DFT results

double perovskite La2NiRuO6, (010) face, 11.3 Å film / DFT-HSE06 / CBM depth below vacuum 3.47 eV
AgGaOS (P21/c), (001) face, 11.6 Å film / HISS / CBM depth below vacuum 4.04 eV
Sc4GeTe3 (Cmmm), In(Ge) defect, 1 in 4 / MGGAC / D(E) averaged from about 0.4 eV below to about 0.4 eV above EF 0.449 states/eV per atom
Hf2Zr3N4 (P-3m1), (10-10) surface, 11.1 Å film / r²SCAN+SOC (remark: doubtful: it includes the strain energy of another functional's geometry) / E_surf 2.52 J/m2
Rh2Cu2Zn3 (R-3m) / DFT-r2SCAN / formation energy per atom -0.25 eV atom⁻¹
MgCu2Se2 (R-3m), (11-20) surface, 15.7 Å film / DFT-HSE06 / theoretical VBM–CBM gap 1.49 eV
Co2Al2Ge (P-3m1) / DFT-r2SCAN / D(E) averaged from about 0.4 eV below to about 0.4 eV above EF 0.591 states/eV per atom
VHfTaC3 (I4mm), (100) face, 4.7 Å film / DFT-PBEsol / work function 4.06 eV